Simulation summary

MACE-MPA-0+D3(BJ) (machine-learned potential) predicts that rhombohedral Ga3B2As4Sb in R3m has a V/N of 20 Å^3/atom.

PBE0 gives P_C in a sheet of carbon (C) (3.12% P substitution) a CBM depth below vacuum of 3.7 eV.